Simulation summary

Task: estimate the DFT (PBEsol) result for the (010) surface of PdSeS (space group P212121) (11.5 Å film).
Answer: surface energy 0.65 J/m²

Task: estimate the r2SCAN meta-GGA result for ordered Zr0.25Ti0.75Re2 (space group P3m1, No. 156).
Answer: density of states within about 0.4 eV of the Fermi level 0.990 states/eV per atom and energy of mixing from ZrRe2 and TiRe2 in the P63/mmc structure 4.172 meV/atom